| crystal | symmetry | method | result |
|---|---|---|---|
| TlCo(SO4)2 | #12 | r2SCAN+U | mean Bader charge (Tl) 0.90 e; mean Bader charge (Co) 1.88 e; mean Bader charge (S) 4.09 e; mean Bader charge (O) -1.37 e |
| uranium iron germanide UFe2Ge2 | #139 | r2SCAN meta-GGA | mean Bader charge (U) 1.48 e; mean Bader charge (Fe) 0.14 e; mean Bader charge (Ge) -0.87 e |
| sodium palladium sulfide Na2Pd3S4 | #70 | r2SCAN meta-GGA | mean Bader charge (Na) 0.88 e; mean Bader charge (Pd) 0.23 e; mean Bader charge (S) -0.61 e |
| C8H8ClN3O5Ru | #2 | r2SCAN+rVV10 | mean Bader charge (Ru) 1.14 e; mean Bader charge (C) 0.81 e; mean Bader charge (O) -1.10 e; mean Bader charge (N) -1.09 e; mean Bader charge (H) 0.22 e; mean Bader charge (Cl) -0.62 e |